Calculated properties

Task: estimate the ωB97M-V on a saddle from the learned potential OrbMol-v2 result for the gas-phase oxidative addition Rh(MeCp) + GeH4 → RhH(GeH3)(MeCp) (remark: not checked against measurements; DFT didn't confirm this saddle).
Answer: triplet TS2 electronic energy versus separated reactants, 2-step path -95.8 kJ/mol

Task: estimate the PBE0-D3(BJ) on a saddle from the learned potential OrbMol-v2 result for the gas-phase oxygen transfer Cu(hfac) + N2O → CuO(hfac) + N2 (hfac: hexafluoroacetylacetonate) (remark: not checked against measurements; DFT didn't confirm this saddle; a far lower saddle may exist).
Answer: triplet TS1 electronic energy versus separated reactants, 2-step path 134.3 kJ/mol

Q: What does r2SCAN-D4 on a saddle from the learned potential OrbMol-v2 give for the gas-phase reaction RhCl(CO)<sub>2</sub> + CH<sub>3</sub>SH → Rh(CH<sub>3</sub>S)(CO)<sub>2</sub> + HCl (remark: not checked against measurements; DFT didn't confirm this saddle)?
A: The singlet transition-state energy without ZPE relative to the free reactants is -28.0 kJ/mol.

Q: What does r2SCAN-D4 on a saddle from the learned potential OrbMol-v2 give for the gas-phase protolysis NbH3Cp2 + N2H4 → NbH2(NH2NH)Cp2 + H2 (remark: not checked against measurements; DFT didn't confirm this saddle)?
A: The singlet transition-state energy without ZPE relative to the free reactants is 192.9 kJ/mol.

Q: What does PBE0-D3(BJ) on a saddle from the learned potential OrbMol-v2 give for the gas-phase oxidative addition Cu(acac) + SiH2Cl2 → Cu(SiH2Cl)(acac)Cl (acac: acetylacetonate) (remark: not checked against measurements; DFT didn't confirm this saddle)?
A: The triplet transition-state electronic energy versus separated reactants is 127.8 kJ/mol.

Task: estimate the PBE0-D3(BJ) on a saddle from the learned potential OrbMol-v2 result for the vapor-phase oxidative addition (OA) step CoCl<sub>2</sub> + N<sub>2</sub>H<sub>4</sub> → Co(NH<sub>2</sub>)<sub>2</sub>Cl<sub>2</sub> (remark: not checked against measurements; DFT didn't confirm this saddle).
Answer: transition-state electronic energy relative to the separated reactants (quartet path, step 2 of 2) 76.5 kJ/mol and transition-state electronic energy relative to the separated reactants (sextet path) 358.1 kJ/mol

Q: What does PBE0-D3(BJ) on a saddle from the learned potential OrbMol-v2 give for the gas-phase ligand exchange RuOF4 + SiH2Cl2 → RuOClF3 + SiH2ClF (remark: not checked against measurements; DFT didn't confirm this saddle)?
A: The ΔE<sub>el</sub>(separated reactants → TS) for step 1 of 2 on the singlet potential energy surface is 17.7 kJ/mol.

Task: estimate the r2SCAN-D4 on a saddle from the learned potential OrbMol-v2 result for the gas-phase ligand exchange via proton transfer PtF<sub>6</sub> + CH<sub>3</sub>CH(CH<sub>3</sub>)OH → Pt(CH<sub>3</sub>CH(CH<sub>3</sub>)O)F<sub>5</sub> + HF (remark: not checked against measurements; DFT didn't confirm this saddle; strong spin-orbit coupling is left out).
Answer: triplet TS1 electronic energy versus separated reactants, 2-step path -12.2 kJ/mol